Simulation summary

Fe2IrGe [F-43m] / r2SCAN / partial DOS of Fe 3d states at EF per eV and Fe atom 0.59 / partial DOS of Ir 5d states at EF per eV and Ir atom 0.56 / partial DOS of Ge 4s states at EF per eV and Ge atom 0.028 / partial DOS of Ge 4p states at EF per eV and Ge atom 0.20
orthorhombic tungsten diboride [Pmmn, #59] / r2SCAN / unscreened Drude plasma energy 4.49 eV / lowest of the three principal unscreened plasma energies 4.03 eV / solar-weighted absorptance of an optically thick sample 48 % / daylight transmittance of a 10 nm film 24 % / hyperbolic bandwidth 0.00 eV / mean interband ε″ (800–2500 nm) 23
orthorhombic TiSn7O16 [Immm, #71] / GW (G₀W₀@r2SCAN) / calculated Eg 3.74 eV
orthorhombic Rh2TaIn [Pmmm, #47] / r2SCAN / mean interband ε″ (800–2500 nm) 20
tetragonal CaNiSb [I4_1md, #109] / r2SCAN / mean atoms-in-molecules (AIM) charge on Ca 1.42 e / mean atoms-in-molecules (AIM) charge on Ni -0.54 e / mean atoms-in-molecules (AIM) charge on Sb -0.88 e
triclinic AgMn2Cl8 [P-1, #2] / HSE06 / largest unsigned sphere-projected magnetic moment among manganese sites 3.64 μB / largest unsigned sphere-projected magnetic moment among silver sites 0.39 μB / largest unsigned sphere-projected magnetic moment among chlorine sites 0.10 μB
monoclinic MnRhIr4 [C2/m, #12] / r2SCAN / logarithmic volume derivative of the magnetic moment 1.06 / bulk modulus under hydrostatic loading 299 GPa
monoclinic CsRbUSe3 [C2/c, #15] / r2SCAN+rVV10 / occupation n_5p per Cs atom 6.0 / occupied Cs 5p band center relative to the valence band maximum -8.50 eV / occupation n_4p per Rb atom 6.0 / occupied Rb 4p band center relative to the valence band maximum -10.90 eV / occupation n_6d per U atom 2.4 / occupation n_5f per U atom 2.8
orthorhombic La3Ag2Zn2 [Immm, #71] / r2SCAN / interband contribution to ε2 at 0.5 eV 90 / interband contribution to ε2 at 0.75 eV 66 / interband contribution to ε2 at 1 eV 48 / interband contribution to ε2 at 1.25 eV 36 / interband contribution to ε2 at 1.5 eV 29 / interband contribution to ε2 at 2 eV 13
Hf2Ru5B2Sb [P4/mbm] / r2SCAN / interband contribution to ε2 at 3 eV 22 / interband contribution to ε2 at 5 eV 12
tetragonal Ba2Ag4Zn3Sn [P-4m2, #115] / r2SCAN / C11 83.0 GPa / C12 26.5 GPa / C13 46.7 GPa / C33 67.5 GPa / C44 19.6 GPa / C66 6.2 GPa
cubic Ba2ScVO6 [Fm-3m, #225] / r2SCAN / electron band mass 1.00 mₑ
monoclinic Er7Au2Te2 [C2/m, #12] / r2SCAN / mean atoms-in-molecules (AIM) charge on Er 1.24 e / mean atoms-in-molecules (AIM) charge on Au -2.72 e / mean atoms-in-molecules (AIM) charge on Te -1.62 e
monoclinic KCoB4O6F3 [P2_1/c, #14] / r2SCAN+U / dNN(B–O) 1.37 Å / dNN(B–F) 1.44 Å / dNN(Co–O) 2.08 Å / dNN(K–F) 2.72 Å
trigonal SrYbZn2O2S2 [P3m1, #156] / r2SCAN / E_form -2.05 eV per atom
BaPdAs [I41md] / r2SCAN+rVV10 / E_form -1.06 eV per atom
tetragonal MgIr2Sn [P4/mmm, #123] / r2SCAN / mean atoms-in-molecules (AIM) charge on Mg 1.64 e / mean atoms-in-molecules (AIM) charge on Ir -1.23 e / mean atoms-in-molecules (AIM) charge on Sn 0.82 e
tetragonal Sr3AsBrCl2 [P4/mmm, #123] / r2SCAN+rVV10 / pressure derivative of the band gap -72.3 meV/GPa / calculated volumetric deformation potential of the energy gap 2.57 eV / calculated rate of change of the minimum vertical gap with the natural logarithm of volume 2.57 eV / bulk modulus under hydrostatic loading 35.6 GPa
monoclinic AgBSe2 [C2/c, #15] / r2SCAN+rVV10 / C46 0.6 GPa
MgMn4S8 [R-3m] / r2SCAN / total magnetic moment per atom 0.33 μ_B/atom
tetragonal ScMgSi [I4/mmm, #139] / r2SCAN / volume per atom 19.2 Å^3/atom
monoclinic CaTiOsO6 [C2, #5] / HSE06 / largest unsigned sphere-projected magnetic moment among osmium sites 0.87 μB / largest unsigned sphere-projected magnetic moment among oxygen sites 0.14 μB
Cs4EuSn3Se9 [R3] / r2SCAN+rVV10 / mean Bader basin volume V_Bader of Cs 38.7 Å3 / mean Bader basin volume V_Bader of Eu 21.2 Å3 / mean Bader basin volume V_Bader of Sn 21.4 Å3 / mean Bader basin volume V_Bader of Se 38.4 Å3
rhombohedral aluminum monoselenide [R3m, #160] / r2SCAN+rVV10 / n-type DOS effective mass 1.3 mₑ / conduction band effective density of states Nc at room temperature 3.6e+19 per cm³ / energy offset of the second conduction band from the first 1.32 eV / mh 0.55 mₑ / hole density-of-states effective mass 1.5 mₑ / effective density of states at the valence band edge at room temperature 4.6e+19 per cm³